| compound | system | method | remark | result |
|---|---|---|---|---|
| the aqueous equilibrium [Ru(H2O)6]²⁺ + C6H5N3 ⇌ [Ru(C6H5N3)(H2O)5]²⁺ + H2O | ligand, in any protonation state: benzotriazole | r2SCAN-D4/SMD//B3LYP-D4 with 12 explicit outer waters | the same calculation in ωB97M-V/SMD missed its lab check; the method's mean absolute error on like measurements is 1.9 log units; a structure keeps a stray imaginary mode | base-10 logarithm of the binding constant K at 25 °C 12.7 |
| [Cu(H2O)6]²⁺ + CHO2⁻ = [Cu(CHO2)(H2O)5]⁺ + H2O (aqueous) | ligand, in any protonation state: formate | LC-ωPBE-D3(BJ)/SMD//B3LYP-D4 with no outer waters | the same calculation in ωB97M-V/SMD missed its lab check; the method's mean absolute error on like measurements is 8.8 log units | base-10 logarithm of the binding constant K at 25 °C 8.9 |
| solution-phase equilibrium NO3⁻ + [Ca(H2O)9]²⁺ ⇌ [Ca(NO3)(H2O)6]⁺ + 3 H2O (solvent: water) | ligand, in any protonation state: nitrate | LC-ωPBE-D3(BJ)/SMD//B3LYP-D4 with no outer waters | the same calculation in ωB97M-V/SMD missed its lab check; the method's mean absolute error on like measurements is 8.8 log units | base-10 logarithm of the binding constant K at 25 °C 7.1 |
| complex formation step NH2OH + [Sc(H2O)7]³⁺ ⇌ [Sc(NH2OH)(H2O)6]³⁺ + H2O in aqueous medium | ligand, in any protonation state: hydroxylamine | r2SCAN-D4/SMD//B3LYP-D4 with no outer waters | the same calculation in ωB97M-V/SMD missed its lab check; the method's mean absolute error on like measurements is 8.8 log units | base-10 logarithm of the binding constant K at 25 °C 5.8 |
| the aqueous equilibrium [Fe(H2O)6]²⁺ + C2H3O2⁻ ⇌ [Fe(C2H3O2)(H2O)5]⁺ + H2O | ligand, in any protonation state: acetate | PBE0-D3(BJ)/SMD//B3LYP-D4 with 12 explicit outer waters | the same calculation in ωB97M-V/SMD missed its lab check; the method's mean absolute error on like measurements is 2.2 log units | base-10 logarithm of the binding constant K at 25 °C 3.3 |
| Ag(H2O)4+ + NO3- = Ag(NO3)(H2O)3 + H2O (aqueous) | ligand, in any protonation state: nitrate | ωB97M-V/SMD//B3LYP-D4 with 12 explicit outer waters | this method missed its lab check; the method's mean absolute error on like measurements is 1.8 log units | base-10 logarithm of the binding constant K at 25 °C -0.8; standard Gibbs free energy change for the reaction at 25 °C 4.3 kJ mol⁻¹ |
| aqueous equilibrium [Au(H2O)2]⁺ + SO4²⁻ ⇌ [Au(SO4)(H2O)]⁻ + H2O | ligand, in any protonation state: sulfate | ωB97M-V/SMD//B3LYP-D4 with 12 explicit outer waters plus a DLPNO-CCSD(T) correction found without them | the same calculation in ωB97M-V/SMD missed its lab check; the method's mean absolute error on like measurements is 2.3 log units | base-10 logarithm of the binding constant K at 25 °C 6.4 |
| aqueous-phase ligand substitution step [Ru(NH3)3(H2O)3]²⁺ + NH3 ⇄ [Ru(NH3)4(H2O)2]²⁺ + H2O | - | DLPNO-CCSD(T)/CBS//B3LYP-D4 plus ωB97M-V/SMD solvation with no outer waters | the same calculation in ωB97M-V/SMD missed its lab check; the method's mean absolute error on like measurements is 9.5 log units | base-10 logarithm of the binding constant K at 25 °C 7.8 |
| the aqueous equilibrium [Co(HO2)(H2O)5]²⁺ + HO2⁻ ⇌ [Co(H2O2)(O2)(H2O)4]⁺ + H2O | ligand, in any protonation state: peroxide | LC-ωPBE-D3(BJ)/SMD//B3LYP-D4 with no outer waters | the same calculation in ωB97M-V/SMD missed its lab check; the method's mean absolute error on like measurements is 8.8 log units; a ligand is largely a radical, so the oxidation state is only formal | base-10 logarithm of the binding constant K at 25 °C 20.3 |
| aqueous complexation reaction [Fe(H2O)6]³⁺ + CN⁻ = [Fe(CN)(H2O)5]²⁺ + H2O | ligand, in any protonation state: cyanide | r2SCAN-D4/SMD//B3LYP-D4 with 12 explicit outer waters | the same calculation in ωB97M-V/SMD missed its lab check; the method's mean absolute error on like measurements is 1.9 log units; a structure keeps a stray imaginary mode | base-10 logarithm of the binding constant K at 25 °C 6.9 |
| aqueous complexation reaction [Al(H2O)6]³⁺ + C6H5O⁻ = [Al(C6H5O)(H2O)5]²⁺ + H2O | ligand, in any protonation state: phenolate | LC-ωPBE-D3(BJ)/SMD//B3LYP-D4 with no outer waters | the same calculation in ωB97M-V/SMD missed its lab check; the method's mean absolute error on like measurements is 8.8 log units | base-10 logarithm of the binding constant K at 25 °C 17.0 |
| [Ni(H2O)6]²⁺ + H2PO2⁻ = [Ni(H2PO2)(H2O)5]⁺ + H2O (aqueous) | ligand, in any protonation state: hypophosphite | r2SCAN-D4/SMD//B3LYP-D4 with 12 explicit outer waters | the same calculation in ωB97M-V/SMD missed its lab check; the method's mean absolute error on like measurements is 1.9 log units | base-10 logarithm of the binding constant K at 25 °C 2.9 |